| Formula | System | Theory | Work function [eV] |
|---|---|---|---|
| InF2 | two-dimensional crystal | BLYP | 4.85 |